First-principles data

Calculations on NaCl-type TbS with r2SCAN yield a Tb-projected mean phonon frequency of 96 1/cm and a S-projected mean phonon frequency of 271 1/cm.

Calculations on BiMg2InO6 [R3] with r2SCAN yield a Bi-projected mean phonon frequency of 159 1/cm, a Mg-projected mean phonon frequency of 324 1/cm, an In-projected mean phonon frequency of 170 1/cm and an O-projected mean phonon frequency of 430 1/cm.

With r2SCAN, we obtain for CePtIn [P-62m] a Ce-projected mean phonon frequency of 101 1/cm, a Pt-projected mean phonon frequency of 77 1/cm and an In-projected mean phonon frequency of 116 1/cm.

Calculations on Cu3Ni [Pm-3m, no. 221] with r2SCAN yield a Ni-projected mean phonon frequency of 192 1/cm and a Cu-projected mean phonon frequency of 182 1/cm.

With r2SCAN, we obtain for D8₈ Mn5Si3 a Mn-projected mean phonon frequency of 212 1/cm and a Si-projected mean phonon frequency of 320 1/cm.

With r²SCAN+rVV10, we obtain for Bi2Sr3Te2S4 [R-3m, no. 166] a Sr-projected mean phonon frequency of 121 1/cm, a Bi-projected mean phonon frequency of 73 1/cm, a Te-projected mean phonon frequency of 100 1/cm and a S-projected mean phonon frequency of 191 1/cm.

With r2SCAN, we obtain for chalcopyrite AlCuSe2 a Cu-projected mean phonon frequency of 116 1/cm, an Al-projected mean phonon frequency of 309 1/cm and a Se-projected mean phonon frequency of 162 1/cm.

With r2SCAN, we obtain for IrRhBaO6 [P312, no. 149] an average phonon frequency ⟨ω⟩ of 350 1/cm, a Debye temperature θ_D from the average phonon frequency of 672 K, a maximum phonon gap of 58 1/cm, a ZPVE of 65.1 meV atom⁻¹ and a specific heat at constant volume at 298 K of 0.324 J g⁻¹ K⁻¹.

With r2SCAN, we obtain for urusovite CuAlO5As a Cu-projected mean phonon frequency of 204 1/cm, an Al-projected mean phonon frequency of 475 1/cm, an As-projected mean phonon frequency of 332 1/cm and an O-projected mean phonon frequency of 489 1/cm.

Calculations on C5A3 (Al6Ca5O14) with r2SCAN yield a Ca-projected mean phonon frequency of 220 1/cm, an Al-projected mean phonon frequency of 483 1/cm and an O-projected mean phonon frequency of 463 1/cm.

Calculations on CsCoF3 [C2/m] with r²SCAN+U yield an average phonon frequency ⟨ω⟩ of 207 1/cm, a Debye temperature θ_D from the average phonon frequency of 398 K, a maximum phonon gap of 13 1/cm, a ZPVE of 38.6 meV atom⁻¹ and a specific heat at constant volume at 298 K of 0.452 J g⁻¹ K⁻¹.

With r2SCAN, we obtain for Cu6GeMoS8 [P63mc, no. 186] a Cu-projected mean phonon frequency of 133 1/cm, a Ge-projected mean phonon frequency of 202 1/cm, a Mo-projected mean phonon frequency of 241 1/cm and a S-projected mean phonon frequency of 278 1/cm.

Calculations on rhombohedral Al8Mn5 with r2SCAN yield a Mn-projected mean phonon frequency of 199 1/cm and an Al-projected mean phonon frequency of 258 1/cm.

Calculations on Ru2CoBa3O9 [P-3m1, no. 164] with r²SCAN+U yield a Ba-projected mean phonon frequency of 114 1/cm, a Co-projected mean phonon frequency of 192 1/cm, a Ru-projected mean phonon frequency of 259 1/cm and an O-projected mean phonon frequency of 387 1/cm.

Calculations on CuN2O6 [P-1, no. 2] with r²SCAN+rVV10 yield a Cu-projected mean phonon frequency of 186 1/cm, a N-projected mean phonon frequency of 927 1/cm and an O-projected mean phonon frequency of 507 1/cm.

With r2SCAN, we obtain for LaBa2SbO6 [C2/m, no. 12] a Ba-projected mean phonon frequency of 91 1/cm, a La-projected mean phonon frequency of 154 1/cm, a Sb-projected mean phonon frequency of 243 1/cm and an O-projected mean phonon frequency of 364 1/cm.

Calculations on SnZnBa2S5 [Cmc21, no. 36] with r²SCAN+rVV10 yield a Ba-projected mean phonon frequency of 91 1/cm, a Zn-projected mean phonon frequency of 143 1/cm, a Sn-projected mean phonon frequency of 127 1/cm and a S-projected mean phonon frequency of 221 1/cm.

Calculations on Bi2Se3 [P21/m, no. 11] with r²SCAN+rVV10 yield a Bi-projected mean phonon frequency of 72 1/cm and a Se-projected mean phonon frequency of 118 1/cm.

Calculations on Bi8K2Se13 [C2/m, no. 12] with r²SCAN+rVV10 yield a K-projected mean phonon frequency of 104 1/cm, a Bi-projected mean phonon frequency of 74 1/cm and a Se-projected mean phonon frequency of 122 1/cm.

Calculations on BeNa2GeO4 [P21/c, no. 14] with r2SCAN yield a Na-projected mean phonon frequency of 200 1/cm, a Be-projected mean phonon frequency of 664 1/cm, a Ge-projected mean phonon frequency of 305 1/cm and an O-projected mean phonon frequency of 470 1/cm.

With r²SCAN+rVV10, we obtain for ScHBrCl [P63mc, no. 186] a Sc-projected mean phonon frequency of 235 1/cm, a H-projected mean phonon frequency of 1119 1/cm, a Br-projected mean phonon frequency of 134 1/cm and a Cl-projected mean phonon frequency of 193 1/cm.

Calculations on MnZnMgO4 [Imma, no. 74] with r²SCAN+U yield a Mg-projected mean phonon frequency of 370 1/cm, a Zn-projected mean phonon frequency of 186 1/cm, a Mn-projected mean phonon frequency of 341 1/cm and an O-projected mean phonon frequency of 482 1/cm.

With r²SCAN+rVV10, we obtain for K3BP2 [C2/c, no. 15] a K-projected mean phonon frequency of 106 1/cm, a B-projected mean phonon frequency of 577 1/cm and a P-projected mean phonon frequency of 214 1/cm.

With r2SCAN, we obtain for Sn2MnY6S14 [P3, no. 143] an Y-projected mean phonon frequency of 133 1/cm, a Mn-projected mean phonon frequency of 146 1/cm, a Sn-projected mean phonon frequency of 148 1/cm and a S-projected mean phonon frequency of 235 1/cm.

Calculations on IrAsS [Pca21] with r2SCAN yield an Ir-projected mean phonon frequency of 162 1/cm, an As-projected mean phonon frequency of 241 1/cm and a S-projected mean phonon frequency of 345 1/cm.

With r²SCAN+U, we obtain for Cr2(PO4)(P2O7) [C2/c] an average phonon frequency ⟨ω⟩ of 513 1/cm, a Debye temperature θ_D from the average phonon frequency of 983 K, a maximum phonon gap of 125 1/cm, a ZPVE of 95.3 meV atom⁻¹ and a specific heat at constant volume at 298 K of 0.676 J g⁻¹ K⁻¹.

With r2SCAN, we obtain for ZrCe2Ca3N6 [C2/m, no. 12] a Ca-projected mean phonon frequency of 218 1/cm, a Ce-projected mean phonon frequency of 159 1/cm, a Zr-projected mean phonon frequency of 184 1/cm and a N-projected mean phonon frequency of 374 1/cm.

Calculations on CsTmS2 [R-3m] with r²SCAN+rVV10 yield a Cs-projected mean phonon frequency of 68 1/cm, a Tm-projected mean phonon frequency of 106 1/cm and a S-projected mean phonon frequency of 225 1/cm.

Calculations on MgInAlF6 [P312] with r2SCAN yield a Mg-projected mean phonon frequency of 348 1/cm, an In-projected mean phonon frequency of 51 1/cm, an Al-projected mean phonon frequency of 455 1/cm and a F-projected mean phonon frequency of 313 1/cm.

With r2SCAN, we obtain for ordered Cd0.75Zn0.25S [P-43m, no. 215] a Cd-projected mean phonon frequency of 100 1/cm, a Zn-projected mean phonon frequency of 141 1/cm and a S-projected mean phonon frequency of 254 1/cm.

Calculations on Cu6YO8Br [Fm-3m, no. 225] with r2SCAN yield an Y-projected mean phonon frequency of 193 1/cm, a Cu-projected mean phonon frequency of 228 1/cm, a Br-projected mean phonon frequency of 68 1/cm and an O-projected mean phonon frequency of 450 1/cm.

With r²SCAN+rVV10, we obtain for Al2Ag2TeSe3 [C2, no. 5] an Ag-projected mean phonon frequency of 74 1/cm, an Al-projected mean phonon frequency of 303 1/cm, a Te-projected mean phonon frequency of 114 1/cm and a Se-projected mean phonon frequency of 150 1/cm.